Calculated properties

Si vacancy near the interface of pseudomorphic Si on Si0.75Ge0.25(001), 2.0 Å into the Si from interface 1, at a site bonded to 4 Si by HISS (remark: one site in one model; a nearby site is lower; a lower state of another sort isn't counted; the same calculation in HSE06 missed its lab check) → defect transition level (+1/0) above E_V of Si0.75Ge0.25 0.23 eV, defect transition level (0/-1) above E_V of Si0.75Ge0.25 0.65 eV
hexagonal La2O3 (P-3m1, no. 164), Y at the La position next to Y at the La position (Y(La)–Y(La)), charge +1, spin 1/2, about Cs symmetry, nucleus: La with 7 O at 2.33 to 2.93 Å, 2.93 Å from the atom with the most spin by HSE06 (remark: the isotropic part lacks core polarization) → ¹³⁹La isotropic hyperfine coupling constant -1.50 MHz, lanthanum-139 axial hyperfine parameter b (with A∥ = a + 2b) 2.28 MHz
Si-N cleavage by F⁻(aq) + NH4⁺(aq) in Si(NH2)(OH)2-N(SiH3)2 (SiN cluster model), 3 further explicit waters, etchant at 1 mol/L, its parts already together, associative path by ωB97M-V/SMD//B3LYP-D4 (remark: this method missed its lab check; ωB97M-V's Si-N barriers are far below those from measured etch rates) → gas-phase electronic energy component of the Gibbs free energy of activation at 25 °C -40.9 kJ mol⁻¹, contribution of implicit solvation to the free energy of activation at 25 °C 19.6 kJ mol⁻¹, ΔZPVE term in ΔG‡ (25 °C) 14.0 kJ mol⁻¹, thermal contribution to the activation enthalpy (excluding zero-point energy) at 25 °C -1.8 kJ mol⁻¹, entropy correction (-TΔS) to the Gibbs activation energy at 25 °C 58.0 kJ mol⁻¹
monoclinic HfO2 (P21/c, no. 14), Sn at the Hf position next to a H interstitial (Sn(Hf)–H(i)), net spin 1 μB at charge 0 and 0 μB at charge -1, in a metastable form at charge 0 by HSE06 (remark: one charge is never the lowest (negative U); it has rearranged away from the named sites) → total mass-weighted distortion ΔQ (0/-1) 3.60 amu^½ Å, largest atomic displacement between the 0 and -1 charge states 0.62 Å
wurtzite Al0.75Y0.25N(0001) film sandwiched between Zr-terminated ZrN(111) electrodes under short-circuit conditions, 8 cation planes thick, ordered alloy with zigzag chains of the rarer cation, rock-salt ZrN strained to fit the film, abrupt single-domain model by LDA on r2SCAN+rVV10 geometries (remark: the same calculation in HSE06 missed its lab check; carriers spilled into the film in r2SCAN+rVV10, so barriers and fields reflect a pinned band edge, not the interface) → Schottky barrier for electrons Φ_Bn (P away from the contact) -0.51 eV, n-type Schottky barrier with polarisation pointing towards the interface 1.04 eV, hole Schottky barrier height with polarization pointing away from the interface 3.28 eV, Φ_p (P pointing toward the interface) 1.73 eV
gaseous ClO2, name: chlorine dioxide by G0W0@ωB97X-D3(BJ)//ωB97X-D3(BJ) (remark: not checked against measurements) → binding energy of occupied level 7, counted from the highest, with levels of like energy grouped 17.7 eV, binding energy of occupied level 8, counted from the highest, with levels of like energy grouped 18.2 eV, binding energy of occupied level 9, counted from the highest, with levels of like energy grouped 18.2 eV, binding energy of occupied level 10, counted from the highest, with levels of like energy grouped 18.7 eV, binding energy of occupied level 11, counted from the highest, with levels of like energy grouped 23.2 eV, binding energy of occupied level 12, counted from the highest, with levels of like energy grouped 24.1 eV
alpha-Al2O3, C at the Al position next to Ca at the Al position (C(Al)–Ca(Al)), charge +1, spin 1/2, about C1 symmetry, nucleus: Al with 6 O at 1.84 to 1.97 Å, 3.85 Å from the atom with the most spin by DD-PBE0 on HSE06 geometries (remark: a lower, rearranged state exists; the isotropic part lacks core polarization) → isotropic hyperfine parameter a for ²⁷Al 11.7 MHz, ²⁷Al dipolar hyperfine coupling b (A_∥ = a_iso + 2b) 3.39 MHz
niobium nitride (Nb2N) (P-31m, no. 162), Ga hopping between interstitial positions by RPBE on r2SCAN geometries (remark: not checked against measurements) → barrier to migration parallel to the (001) plane 1.66 eV, 3D migration barrier 2.88 eV, dissolution energy of Ga at the rate-limiting saddle point (reference: bulk gallium) 6.12 eV, energy of the true interstitial relative to the lowest-energy configuration, in which it occupies a host site 0.41 eV, migration barrier for purely interstitial diffusion, without occupying a host lattice site 1.25 eV
one N atom on free-standing monolayer h-BN with a four-atom hole (one N and its three neighbours) whose 6 rim atoms each carry one H, where it lands by r2SCAN+rVV10 (remark: bonds of the sheet break open) → vertical distance from the central plane of the sheet 1.04 Å, AIM atomic charge q(N) -0.90 e, m_N within the PAW augmentation sphere 0.39 Bohr magnetons, shortest distance from the guest N to the sheet's N 1.32 Å, nearest-neighbor distance from guest N to sheet B 1.43 Å, largest atomic shift in the 2D host lattice 2.02 Å
Ge, substitutional Hg impurity (Hg(Ge)), at the measured lattice, charge 0, spin 1, about C3v symmetry, nucleus: Ge with 4 Ge at 2.45 Å, 6.19 Å from the atom with the most spin, mean of 6 alike by PBEsol on HSE06 geometries (remark: the ground state is unsure; probably depends on the cell's size; sensitive to the k-mesh) → spin density integrated over the atom's Voronoi cell 0.029 electrons
TiSi2O6 in the amorphous state, one Cl2 molecule, at one cell's lowest site, centred 2.7 Å from the nearest atom of the undisturbed glass, closest contact Cl to Ti 2.76 Å, at rest by r2SCAN+rVV10 (remark: a learned potential made the glass; bonds of the glass change; for the intact gas, which may also react with the glass; counted from a lower form of the glass) → net Bader charge on the molecule 0.00 e, internuclear distance of the molecule's bond 1.982 Å, Δr_max of the host atoms 0.70 Å, glass strain energy 0.31 eV
ZrN (Fm-3m), free-standing 1.07 nm diameter [110] nanowire, 24 atoms per repeat, as Zr12N12 by PBEsol on rescaled r2SCAN geometries (remark: another spin state competes) → largest atomic moment, m_max 0.30 Bohr magnetons, minimum atomic magnetic moment m_min (negative when opposite to the largest moment) -0.29 Bohr magnetons, Σμ_i over all atoms in the 24-atom cell 0.02 Bohr magnetons
surface-fluorinated wurtzite ZnO(10-10), θ(F) = 11.9 nm⁻², ligand transfer F* + SiH2Cl2 → Cl* + SiH2FCl, which hands Cl to a top Zn atom (originally bonded to 4 F and 1 O), 1.34 nm² cell by r2SCAN+rVV10 (remark: the surface is metastable, as it has a lower form) → ΔE_ZPE for the barrier measured from the adsorbed state 0.01 eV, ZPVE correction to the saddle-point energy relative to isolated reactants 0.03 eV, zero-point energy contribution to the adsorption energy prior to reaction 0.02 eV, zero-point vibrational energy correction to the overall reaction energy, separated reactants to separated products 0.01 eV
hexagonal BN, Be at the B position next to Be at the B position (Be(B)–Be(B)), at the measured lattice, charge -1, spin 1/2, about C2 symmetry, nucleus: N with 3 B at 1.43 to 1.47 Å, 2.44 Å from the atom with the most spin, mean of 2 alike by HSE06 → ¹⁴N Fermi contact hyperfine constant 3.25 MHz, axial part b of the ¹⁴N hyperfine interaction (A∥ = a_iso + 2b) 1.96 MHz, spin density integrated over the atom's Voronoi cell 0.034 electrons, PAW-sphere s spin population of the atom 0.002 electrons, atomic p spin population ρ_p (PAW sphere) 0.025 electrons
gaseous SnCl3(OCH2CF3), name: trichloro(2,2,2-trifluoroethoxo)tin by G0W0@ωB97X-D3(BJ)//ωB97X-D3(BJ) (remark: not checked against measurements) → binding energy of occupied level 20, counted from the highest, with levels of like energy grouped 25.5 eV, binding energy of occupied level 21, counted from the highest, with levels of like energy grouped 26.2 eV, binding energy of occupied level 22, counted from the highest, with levels of like energy grouped 31.8 eV, binding energy of occupied level 23, counted from the highest, with levels of like energy grouped 38.6 eV, binding energy of occupied level 24, counted from the highest, with levels of like energy grouped 41.3 eV
individual H atom on the (100) surface of Mo by transition-state theory on PBEsol (remark: the same calculation in r2SCAN+rVV10 missed its lab check on barriers; the search for paths was incomplete; a saddle lies slightly off the traced path; the prefactor is assumed, and may be tenfold off) → per-path rate constant for hopping in the lowest-barrier direction at 25 °C 3.5e+09 s⁻¹, per-path rate constant for hopping in the lowest-barrier direction at 100 °C 2e+10 s⁻¹, per-path rate constant for hopping in the lowest-barrier direction at 250 °C 1.5e+11 s⁻¹, per-path rate constant for hopping in the lowest-barrier direction at 400 °C 5.1e+11 s⁻¹
AlN(10-10) surface with each top-layer Al capped by one NH2 and each top-layer N by one H, band of the antisymmetric Al-N stretch of NH bonded to three Al (one mode per cell) at the reacting site before the step N-H* + MoO2Cl2 → N-MoO2Cl* + HCl, 0.9 nm² cell by PBEsol → average length of the bonds undergoing the stretching vibration 1.900 Å
bare Pt(111), ordered monolayer of the thiol C2H6S (R-SH → RS* + ½ H2, R = ethyl), 3.75 molecules per nm², 1 per cell by BEEF-vdW on rev-vdW-DF2 geometries (remark: not checked against measurements) → energy of reaction per attached molecule starting from the unfunctionalised substrate and the gas (negative if downhill) -1.15 eV, WF of the uncoated surface 5.91 eV
(001)-oriented polar orthorhombic Hf0.5Zr0.5O2 (space group Pca2_1) between short-circuited vanadium-terminated VN(111) electrodes, 8 cation planes thick, ordered alloy, rock-salt VN strained to fit the film, abrupt single-domain model, polarization counted from cubic fluorite, polarized from bottom to top, with one O moved from the film's outermost layer into the electrode at the top interface, one per 79 Å², neutral cell, planes counted from the interface that the polarization points away from by r2SCAN+rVV10 (remark: not checked against measurements; an electrode reconstructed; the vacancy moved or changed its form; the defect may be spread over several sites) → out-of-plane component of the cation–anion relative polar displacement for cation layer 2 0.30 Å, out-of-plane component of the cation–anion relative polar displacement for cation layer 3 0.31 Å, out-of-plane component of the cation–anion relative polar displacement for cation layer 4 0.31 Å, out-of-plane component of the cation–anion relative polar displacement for cation layer 5 0.32 Å, out-of-plane component of the cation–anion relative polar displacement for cation layer 6 0.32 Å, out-of-plane component of the cation–anion relative polar displacement for cation layer 7 0.32 Å
wurtzite GaN co-doped with Zn (8.33% of cation sites) and Ti (8.33% of cation sites), (0001) film at +2% biaxial strain, one quasi-random Ga40Zn4Ti4N48 cell, uniform polarization reversal through the layered hexagonal structure by r2SCAN (remark: the same calculation in r2SCAN+rVV10 missed its lab check; real films switch at far lower fields) → E_c,int from the path's maximum slope, forward direction 30.1 MV/cm, E_c,int from the path's maximum slope, backward direction 29.6 MV/cm
amorphous Ga-Zn oxide (Ga:Zn = 1:2), Ga atom (neighbours O at 1.81, 1.84 and 1.94 Å; H at 1.58 Å; nearest metal Ga at 2.85 Å; 1.58 Å from the defect) at an O vacancy holding one H (charge -1; as H on metal; the missing O was bonded to 2 Ga and 1 Zn; nearest metals Zn at 1.8 Å, Ga at 1.9 Å, Ga at 2.1 Å, Zn at 2.7 Å and Ga at 3.4 Å) by r2SCAN (remark: not checked against measurements; a learned potential made the glass; metals trap two of the electrons, and in HSE06 such forms are almost never as stable as charge +1; without the cell's charged background, about 0.2 eV higher per unit of positive charge; with the core hole its sign may differ) → Ga 1s binding energy shift without final-state effects, relative to the Ga average in the defect-free film 0.09 eV, change in the atom's initial-state Ga 1s binding energy on introducing the defect -0.11 eV
hydroxylated (001) surface of anatase TiO2 with 4.7 terminal OH groups per nm², Ti atom (in I2Ti; bonded to 2 I, and to 2 O of the surface) of the adsorbed product of the step O-H* + O-TiI3* → (O)2TiI2* + HI (earlier: TiI4 binds at O-H and loses I as HI), coverage 0.78 per nm² by HSE06 ΔSCF on r2SCAN+rVV10 geometries (remark: its lab check passed, but had no case like this; the real surface's full reconstruction is left out; its calibration, in a metal, may not carry over; the product may have lower forms; less sure for a transition metal in a compound) → Ti 2p3/2 core ionization energy (relative to the vacuum level of the surface with no adsorbate, calibrated using one experimental peak) 462.60 eV
β-N4Si3 (P63/m, no. 176), Cd at the Si position (Cd(Si)), charge -1, spin 1/2, about Cs symmetry, nucleus: Cd with 4 N at 2.04 to 2.14 Å, part of the defect, 2.14 Å from the atom with the most spin by r2SCAN on HSE06 geometries → spin density integrated over the atom's Voronoi cell 0.009 electrons
heavily In-doped diamond (Fd-3m, doping concentration 2.8 × 10²¹ cm⁻³, 1.56% of C lattice sites), periodic array of neutral dopants, at the undoped r2SCAN lattice by r2SCAN (remark: not checked against measurements) → theoretical band gap change due to dopant-induced lattice strain alone -0.106 eV